Simulation summary

tetragonal silicon disulfide in I-42d, No. 122, under biaxial strain of +1.6% in the (110) plane, other dimensions fixed | PET-OMAD-S+D3(BJ) (machine-learned potential) | ΔE vs. the undeformed cell: 2.826 meV/atom | average in-plane stress (tensile positive): 1.340 GPa
Al2GaInN4 in R3m, No. 160, -1.2% (0001) biaxial strain | SCAN+rVV10 | ΔE vs. the undeformed cell: 4.657 meV/atom | average in-plane stress (tensile positive): -5.069 GPa
Ga2CuAgTe3S in Cm, No. 8, +1.5% (001) biaxial strain | PET-MAD-S 1.6+D3(BJ) (machine-learned potential) | ΔE vs. the undeformed cell: 2.191 meV/atom | average in-plane stress (tensile positive): 0.895 GPa
barium aluminate (BaAl2O4) in P6322, No. 182, ε_[0001] = +1.5%, uniaxial | MACE-MPA-0 (machine-learned potential) | ΔE vs. the undeformed cell: 1.877 meV/atom | uniaxial stress σ (positive in tension): 2.574 GPa
Ca3SiO in Imma, No. 74, under biaxial strain of +2% in the (001) plane, other dimensions fixed | PET-MAD-S 1.6 (machine-learned potential) | ΔE vs. the undeformed cell: 7.962 meV/atom | average in-plane stress (tensile positive): 2.924 GPa
wakefieldite (yttrium orthovanadate), -4.5% (001) biaxial strain | CHGNet 0.3.0 (machine-learned potential) | ΔE vs. the undeformed cell: 37.62 meV/atom | average in-plane stress (tensile positive): -10.32 GPa
Sn2CaS3 in I4/mmm, No. 139, ε_[100] = +1.5%, uniaxial | HSE06 | ΔE vs. the undeformed cell: 1.331 meV/atom | uniaxial stress σ (positive in tension): 1.169 GPa
Cd2Cu2Ba2S5 in C2/m, No. 12, ε_[001] = -2%, uniaxial | PET-OMAD-S+D3(BJ) (machine-learned potential) | ΔE vs. the undeformed cell: 2.325 meV/atom | uniaxial stress σ (positive in tension): -1.823 GPa